| Crystal | Symmetry | Functional | Mean distance between the Pt site and its first-shell neighbors [Å] |
|---|---|---|---|
| Pt2Cl5F3 | Cm | DFT-PBEsol | 2.171 |